Calculated properties

Calculations on the WC-type VN(10-10) surface with r²SCAN yield an E_surf of 3.50 J/m².

Calculations on the (001) surface of mackinawite (FeS) [P4/nmm] with r²SCAN yield an E_surf of 0.05 J/m².

With GGA-PBEsol, we obtain for the Fe2ScGe(0001) surface [P63/mmc] an E_surf of 1.41 J/m².

With r²SCAN, we obtain for the Fe2Mn(100) surface [I4/mmm] an E_surf of 2.09 J/m².

With r²SCAN, we obtain for the MnTi5Sb3(11-20) surface [P63/mcm] an E_surf of 1.30 J/m².

With r²SCAN, we obtain for the AuSrAs(11-24) surface [P63/mmc] an E_surf of 0.70 J/m².

Calculations on the (13-1) surface of B5O3N3 [Cc] with r²SCAN (remark: may be polar) yield an E_surf of 1.43 J/m².

Calculations on the (301) surface of TaNb4Ni4P4 [I4/m] (no spin) with r²SCAN yield an E_surf of 2.19 J/m².

With r²SCAN+U, we obtain for the Fe2MnO4(130) surface [Cmcm] an E_surf of 1.05 J/m².

Calculations on the VNb6Ge(312) surface [Pm-3] with r²SCAN yield an E_surf of 2.43 J/m².

With r²SCAN, we obtain for the MoTi(310) surface [Pm-3m] an E_surf of 2.21 J/m².

Calculations on the (211) surface of CsMgF3 [Pm-3m] with r²SCAN yield an E_surf of 0.38 J/m².